Q: What does r2SCAN give for the Mo-Al compound MoAl4 (C2, monoclinic)?
A: The enthalpy of formation is -0.27 eV/atom.